Simulation summary

Crystal  Symmetry  Case  Functional  Remark  Result
Ir at the Σ17 (530)[001] symmetric tilt boundary in bcc Mo  -  substituting for Mo 1.9 Å from the boundary plane, one solute atom per 0.87 nm²  r2SCAN  this method missed its lab check  segregation energy relative to a substitutional site in bulk Mo (negative = favorable segregation) -0.71 eV
product complex of the gas-phase reaction Ru(cyclo[CHCHCHCHN])(EtCp) + Si(CH3)(OSiH3)3 → Ru(cyclo[CHCHCHCHN])(CH3) + Si(OSiH3)3(cyclo[C(CH2CH3)CHCHCHCH])  -  singlet; second reactant: a molecular model of a methyl; surface modeled: a low-k organosilicate  ωB97X-D3(BJ)  -  r_Ru–C (bond cleaved in the reaction) 2.21 Å; Mayer bond order of the Ru–C bond broken in the reaction 1.15; r_Si–C (bond cleaved in the reaction) 3.52 Å; Mayer bond order of the Si–C bond broken in the reaction 0.00; Ru–C distance (bond formed in the reaction) 2.14 Å; bond order (Mayer) of the Ru–C bond formed on going from reactants to products 0.91
m-hafnium oxide  -  complex formed by scandium at the hafnium position and copper in an interstitial position, charge -2  r2SCAN  such values missed their lab check  initial-state O 1s core-level binding-energy shift relative to the perfect crystal (single atom 1.6 Å from the defect center, lower value of the 2 inequivalent sites at that distance) -0.38 eV; initial-state chemical shift of the oxygen 1s binding energy, referenced to the perfect lattice, for the atom with the higher value of 2 distinct kinds lying 1.6 Å from the centre of the defect -0.06 eV; ΔE$_{B}$(O 1s) w.r.t. perfect bulk (initial-state approx., 1 atom, 2.4 Å from defect center) -0.52 eV; ΔE$_{B}$(O 1s) w.r.t. perfect bulk (initial-state approx., 1 atom, 2.5 Å from defect center) -0.53 eV; ΔE$_{B}$(O 1s) w.r.t. perfect bulk (initial-state approx., 1 atom, 2.8 Å from defect center) -0.51 eV; ΔE$_{B}$(O 1s) w.r.t. perfect bulk (initial-state approx., 1 atom, 3.0 Å from defect center) -0.25 eV
a 3-atom Nb cluster on bare CoSi2(111), ending in a Si-Co-Si trilayer  -  lowest form found, unreacted with the surface  RPBE  the same calculation in r2SCAN+rVV10 missed its lab check; a much lower form counts as reacted only by a slightly stretched bond; rests on an intact structure that is metastable against reacting with the surface  cluster binding energy per atom vs. separated adatoms on the surface (positive = bound) -0.73 eV; adatom detachment energy (one atom, final state an isolated adatom) -0.11 eV; energy per atom relative to the bulk metal 0.28 eV; E$_{bind}$ per atom, free-atom reference (positive = stable) 6.10 eV
indium incorporated at one Al lattice site 2.9 Å beneath the NiAl(100) surface (Al-terminated)  -  -  r2SCAN+rVV10 on rescaled rev-vdW-DF2 geometries  the same calculation in rev-vdW-DF2 missed its lab check on pure metals; the clean slab may be magnetic  substitution energy of In for Al (In referenced to gas-phase InH$_{3}$ minus 3/2 H$_{2}$, Al to solid Al) -0.58 eV
amorphous In-Zn oxide (In:Zn = 1:1)  -  O atom (bonded to 1 In and 3 Zn; 3.24 Å from the defect) at an O vacancy (charge 0; the missing O was bonded to 1 In and 3 Zn; nearest metals In at 1.9 Å, Zn at 2.0 Å, Zn at 2.3 Å, Zn at 2.4 Å and In at 2.9 Å)  r2SCAN  not checked against measurements; a learned potential made the glass; it may ionize in a larger cell; with the core hole its sign may differ  O 1s XPS binding energy shift (initial-state approximation) referenced to the mean of all O sites in the defect-free film 0.25 eV; initial-state O 1s core-level shift (CLS) from the same atom's binding energy in the pristine structure 0.07 eV
TiN(100) (clean surface)  -  Si atom (bonded to 4 O, and to N of the surface) of intact adsorbed Si(OEt)4, coverage 0.86 per nm²  r2SCAN on r2SCAN+rVV10 geometries  -  net Bader charge of the silicon atom in the ground state 3.16 e
ion-pair dissociation of gaseous WOCl$_{4}$(thf) by electron impact into WCl$_{4}$(thf)⁺ and O⁻  -  thf: tetrahydrofuran  PBE0-D3(BJ)//ωB97X-D3(BJ)  not checked against measurements  thermochemical threshold at 0 K 11.60 eV
amorphous ternary oxide containing gallium and zinc in a mole ratio of 1 to 2  -  Zn atom (bonded to 4 O; 3.68 Å from the defect) at an O vacancy (charge +2; the missing O was bonded to 1 Ga and 3 Zn; nearest metals Ga at 2.1 Å, Zn at 2.3 Å, Zn at 2.4 Å, Zn at 2.5 Å and Zn at 3.2 Å)  HSE06 on r2SCAN geometries  such values missed their lab check; a learned potential made the glass  electric quadrupole interaction constant C_Q(⁶⁷Zn) 20.3 MHz
amorphous ternary oxide containing gallium and zinc in a mole ratio of 5 to 1  -  Ga atom (bonded to 5 O; 3.16 Å from the defect) at an O vacancy holding one H (charge -1; as H on metal; the missing O was bonded to 3 Ga; nearest metals Ga at 1.6 Å, Ga at 1.7 Å, Ga at 2.1 Å, Ga at 3.2 Å and Ga at 3.6 Å)  r2SCAN  not checked against measurements; a learned potential made the glass; metals trap two of the electrons; without the cell's charged background, about 0.2 eV higher per unit of positive charge; with the core hole its sign may differ  Ga 1s XPS binding energy shift (initial-state approximation) referenced to the mean of all Ga sites in the defect-free film 0.34 eV; initial-state Ga 1s core-level shift (CLS) from the same atom's binding energy in the pristine structure 0.11 eV
N$_{2}$H$_{4}$ adsorbate on the (110) face of fluorinated rutile TiO$_{2}$, 5.2 terminal F/nm² and 5.2 bridging F/nm²  -  coverage 0.87 per nm², intact  r2SCAN+rVV10  the surface is metastable, as it has a lower form  E$_{def}$(surface) 1.02 eV; ΔE$_{def}$ of the adsorbate 0.22 eV; E$_{int}$ between the deformed adsorbate and surface -2.49 eV; ΔE$_{c}$,nl on adsorption (nonlocal dispersion term) -0.25 eV; adsorption ΔZPE 0.13 eV; largest harmonic wavenumber of the adsorbed species 3547 cm^-1
otherwise clean AlAs(110)  -  reaction SH* → S* + H* (decomposition of an adsorbed fragment; the group's H moves to a surface As atom that is three or more bonds from its site, and its S atom bonds to a surface Al atom that is two bonds from its site) at two bonded surface atoms (Al-SH and As-H), 1.36 nm² cell  rev-vdW-DF2//r2SCAN+rVV10  not checked against measurements  reaction energy (to the product, at the best site found) 0.50 eV
amorphous In-Ga-Zn oxide (In:Ga:Zn = 3:1:1)  -  O atom (neighbours In at 2.07 Å (which has 4 O), Zn at 2.08 Å (4 O), In at 2.16 Å (6 O), In at 2.21 Å (6 O)), defect-free, quenched sample 7, 1 eV broadening, energy scale calibrated to ZnO's measured peak  LAK with a full core hole on r2SCAN geometries  not checked against measurements; a learned potential made the glass  O K-edge absorption intensity at the top of peak 1 of 2 (as a cross section) 1.05 Mb; σ$_{abs}$ at O K-edge peak 2 of 2 0.64 Mb
amorphous In-Ga-Zn oxide (In:Ga:Zn = 5:1:6)  -  O atom (bonded to 3 In; 3.16 Å from the defect) at an O vacancy holding one H (charge +1; as H on metal; the missing O was bonded to 2 In and 2 Zn; nearest metals Zn at 2.0 Å, In at 2.1 Å, In at 2.1 Å, Ga at 3.7 Å and Ga at 3.7 Å)  r2SCAN  such values missed their lab check; a learned potential made the glass; includes a lasting rearrangement of the glass  ¹⁷O quadrupole coupling constant (C_Q) 4.39 MHz; asymmetry η$_{Q}$ of the quadrupole coupling tensor 0.36
InN (space group P63mc) doped with 2.0×10²¹ cm⁻³ Si (6.25% of the In sublattice)  -  periodic array of neutral dopants, at the undoped r2SCAN lattice  r2SCAN  not checked against measurements  mean Δa/a$_{0}$ (free cell) -0.853 %; (c − c₀)/c₀ expected on cell optimisation -0.770 %; basal-plane strain upon cell relaxation -0.895 %; relative change in lattice parameter per unit dopant concentration -4.26 Å3
O_i point defect near the interface of a-Al$_{2}$O$_{3}$ on a-In$_{3}$GaZn$_{2}$O$_{8}$  -  2.5 Å into the amorphous In3GaZn2O8 from interface 2, bonded to 1 Ga + 2 In + 1 Zn at charge +1, bonded to 3 In + 1 Zn at charge -2  HSE06  one site in one model; the defect moves or rebonds away from this site; this method missed its lab check  isotropic O-17 hyperfine coupling constant of the atom with the largest spin density, charge state +1 -49.4 MHz
solid Al(hmds)2(C7H13N)H (C7H13N has SMILES C1CN2CCC1CC2)  -  molecular crystal, space group P-1, 2 formula units per primitive cell, hypothetical packing copied from the Ga analogue  rev-vdW-DF2  -  calculated density 1.085 g/cm³; lowest zone-centre optical phonon wavenumber 23 cm^-1
amorphous ternary oxide containing indium and gallium in a mole ratio of 3 to 1  -  O atom (bonded to 3 In; 2.97 Å from the defect) at interstitial H (charge -1; as H on metal; nearest metals In at 1.9 Å, In at 1.9 Å, In at 2.4 Å, In at 3.1 Å and In at 3.2 Å)  LAK on r2SCAN geometries  such values missed their lab check; a learned potential made the glass; usually not the lowest form at this charge  ¹⁷O quadrupole coupling constant (C_Q) 4.42 MHz
metathesis reaction HfH$_{3}$I + BH$_{3}$ → HfH$_{4}$ + BH$_{2}$I in the gas phase  -  -  collision-limit rate theory on ωB97M-V//ωB97X-D3(BJ)  not checked against measurements; no saddle was found, and the real rate may be far lower; the pair may be trapped as a complex  upper bound on log10(reaction probability per collision) at 100 °C (high-pressure limit) -18.4; upper bound on log10(reaction probability per collision) at 200 °C (high-pressure limit) -14.6; upper bound on log10(reaction probability per collision) at 300 °C (high-pressure limit) -12.1; upper bound on log10(reaction probability per collision) at 400 °C (high-pressure limit) -10.4
zinc-blende SiGe  F$\bar{4}$3m  complex formed by antimony at the silicon position and a silicon-site vacancy, an ordered alloy, net spin 2 μB at charge -1 and 1 μB at charge -2  DD-r2SCAN  the same atoms are lower as another defect; the spin is unsure; it has rearranged away from the named sites  charge-state transition level (-/2-) referenced to the VBM 0.43 eV; charge-state transition level (-/2-) under the CBM 0.67 eV
alpha-alumina  R$\bar{3}$c  complex formed by silicon at the aluminum position and zirconium at the aluminum position, charge +1, spin 1/2, about C1 symmetry, nucleus: O with 3 Al at 1.84 to 1.93 Å and 1 Zr at 2.09 Å, 2.09 Å from the atom with the most spin  r2SCAN on HSE06 geometries  this charge is never the stable one  oxygen-17 quadrupole coupling constant (QCC) -2.60 MHz; net spin within the atom's Voronoi cell 0.055 electrons
monolayer of MoS2, then modified (added Cl: 2.9 per nm²)  -  recoil ejection of MoCl3 from the surface, kick along the outward normal to the group MoCl3 as a whole, which has 2 Mo-S bonds to the surface and whose Mo lies 2.06 Å below the highest atom, 1.40 nm² cell at 0 K, one trajectory after a recoil of 1.534 eV, the departing fragment being the kicked atoms with any ligands that hung on them, less any that have broken away  r2SCAN molecular dynamics  -  sphere-projected magnetic moment of the leaving fragment at 45.73 fs 1.80 μB; sphere-projected magnetic moment of the leaving fragment at 117.92 fs 1.65 μB; sphere-projected magnetic moment of the leaving fragment at 245.32 fs 0.97 μB
orthorhombic ZrSi$_{2}$ (zirconium disilicide)  Cmcm  vacancy-mediated migration of cobalt, on Si's site, paired with a vacancy of Si, axes c < a < b  optB86b-vdW on r2SCAN geometries  the same calculation in r2SCAN missed its lab check  diffusion activation energy at constant vacancy concentration 1.25 eV
O vacancy holding one H in amorphous In-Sb oxide (In:Sb = 5:1)  -  Fermi level at the conduction band minimum, against ½O2 and ½H2  HISS  a learned potential made the glass; not checked against measurements  standard deviation of the defect formation energy across sites (q = +1) 0.38 eV